- Zr₃C, (112̄0)-oriented slab, about 8 Å thick: DFT (LDA) work function Φ 2.89 eV